First-principles data

compound; space group; system; method; remark; result
YPdZn; Pnma; r2SCAN structure, axes b < a < c; HSE06 + Boltzmann transport with a constant mean free path; not checked against measurements; "Δρ⊥/ρ0 (orbital, averaged over three axes, Bλ = 100 T·nm) 2.0 %; Δρ⊥/ρ0 (orbital, averaged over three axes, Bλ = 1000 T·nm) 48 %; longitudinal orbital MR ratio [ρ(B) − ρ(0)]/ρ(0) at Bℓ = 100 T nm, three-axis mean 0.94 %; longitudinal orbital MR ratio [ρ(B) − ρ(0)]/ρ(0) at Bℓ = 1000 T nm, three-axis mean 18 %"
F_O defect in a-Ga-Zn-O (Ga/Zn = 1/1); -; O site, original bond lengths 1.79 Å (Ga), 1.90 Å (Zn), 1.95 Å (Zn); HISS; "a learned potential made the glass; not checked against measurements; one site in one model"; "ΔE for filling V_O with ½F₂ (q = 0 → +1, EF = E_CBM, negative if favorable) -3.89 eV; ΔE for filling V_O with ½F₂ (q = +2 → +1, EF = E_CBM, negative if favorable) -6.37 eV"
third intermediate in the aqueous cleavage of the Si-O bond of Si(OSiH3)F2-OSiH3 (a cluster model of SiO2) by water (helped by H2PO4⁻); -; "3 further explicit waters, etchant at 1 mol/L, associative path; at this point: adduct"; B3LYP-D4/C-PCM; -; r(Si–O_leaving) 1.914 Å
gas-phase dissociation GaMe3(PH3) → GaMe2(PH3) + CH3; -; -; B2GP-PLYP-D3(BJ)//ωB97X-D3(BJ); not checked against measurements; bond dissociation energy at 0 K 3.20 eV
SiMe4 adsorbed on W(110), with half a layer of O in threefold hollows (2×1); -; molecular adsorbate, areal density 0.88 nm⁻²; rev-vdW-DF2; not checked against measurements; electronic adsorption energy ΔE_ads, exothermic negative -0.42 eV
the gas-phase dissociation ScH(OMe)2 → Sc(OMe)2 + H; -; -; ωB97M-V//ωB97X-D3(BJ); not checked against measurements; bond dissociation energy at 0 K 3.13 eV
gas-phase ion-pair formation e⁻ + Ta(vinyl)Cl4 → TaCl4⁻ + C2H3⁺ + e⁻; -; -; PBE0-D3(BJ)//ωB97X-D3(BJ); "not checked against measurements; a ground state's spin is unsure"; 0 K thermochemical threshold energy 9.60 eV
RuO₄ adsorbed on bare θ-TaN(0001), ending in Ta; -; molecular adsorbate, areal density 1.12 nm⁻²; r2SCAN+rVV10; "partly dissociated, with a bond stretched by over 18%; the surface is metastable, as it has a lower form; at best metastable, as a reacted form is lower in r2SCAN+rVV10"; "shortest O-Ta bond length between adsorbate and surface 2.08 Å; largest Δr(Ru–O) upon adsorption 0.427 Å"